Y2NiIn3 [Pmm2]
functional: DFT-r2SCAN
Im ε_inter at ħω = 0.5 eV: 44
Im ε_inter at ħω = 0.75 eV: 30
Im ε_inter at ħω = 1 eV: 27
Im ε_inter at ħω = 1.25 eV: 23
Im ε_inter at ħω = 1.5 eV: 22
Im ε_inter at ħω = 2 eV: 16

Ag4Sc3Si4 [Immm, orthorhombic]
functional: DFT-r2SCAN
Im ε_inter at ħω = 3 eV: 13
Im ε_inter at ħω = 5 eV: 8.8

CaAu2Al4Si [P4/nmm]
functional: DFT-r2SCAN
Im ε_inter at ħω = 0.5 eV: 69
Im ε_inter at ħω = 0.75 eV: 47
Im ε_inter at ħω = 1 eV: 25
Im ε_inter at ħω = 1.25 eV: 18
Im ε_inter at ħω = 1.5 eV: 13
Im ε_inter at ħω = 2 eV: 14

Hf4ZnIn2 [Cmmm]
functional: DFT-r2SCAN
Im ε_inter at ħω = 0.5 eV: 48
Im ε_inter at ħω = 0.75 eV: 32
Im ε_inter at ħω = 1 eV: 30
Im ε_inter at ħω = 1.25 eV: 33
Im ε_inter at ħω = 1.5 eV: 27
Im ε_inter at ħω = 2 eV: 24

Sn2Al2Sr3 [Immm, orthorhombic]
functional: DFT-r2SCAN
Im ε_inter at ħω = 0.5 eV: 3.4
Im ε_inter at ħω = 0.75 eV: 4.6
Im ε_inter at ħω = 1 eV: 9.2
Im ε_inter at ħω = 1.25 eV: 9.4
Im ε_inter at ħω = 1.5 eV: 9.9
Im ε_inter at ħω = 2 eV: 16

BiSnSr [Cm, monoclinic]
functional: r2SCAN+rVV10
Im ε_inter at ħω = 0.5 eV: 64
Im ε_inter at ħω = 0.75 eV: 57
Im ε_inter at ħω = 1 eV: 32
Im ε_inter at ħω = 1.25 eV: 21
Im ε_inter at ħω = 1.5 eV: 20
Im ε_inter at ħω = 2 eV: 18

In3Rh4Y [R-3m, rhombohedral]
functional: DFT-r2SCAN
Im ε_inter at ħω = 3 eV: 12
Im ε_inter at ħω = 5 eV: 7.6

RuY5 [P4/mmm, tetragonal]
functional: DFT-r2SCAN
Im ε_inter at ħω = 0.5 eV: 65
Im ε_inter at ħω = 0.75 eV: 56
Im ε_inter at ħω = 1 eV: 44
Im ε_inter at ħω = 1.25 eV: 25
Im ε_inter at ħω = 1.5 eV: 18
Im ε_inter at ħω = 2 eV: 16

InMgSr2 [P4/mmm, tetragonal]
functional: DFT-r2SCAN
Im ε_inter at ħω = 3 eV: 5.3
Im ε_inter at ħω = 5 eV: 2.2

TiAl2Si [I4/mmm]
functional: DFT-r2SCAN
Im ε_inter at ħω = 0.5 eV: 12
Im ε_inter at ħω = 0.75 eV: 21
Im ε_inter at ħω = 1 eV: 37
Im ε_inter at ħω = 1.25 eV: 43
Im ε_inter at ħω = 1.5 eV: 29
Im ε_inter at ħω = 2 eV: 34

Al2CuHf [Cmcm, orthorhombic]
functional: DFT-r2SCAN
Im ε_inter at ħω = 3 eV: 18
Im ε_inter at ħω = 5 eV: 13

GaMnY2C [P4/mmm, tetragonal]
functional: DFT-r2SCAN
Im ε_inter at ħω = 3 eV: 12
Im ε_inter at ħω = 5 eV: 5.1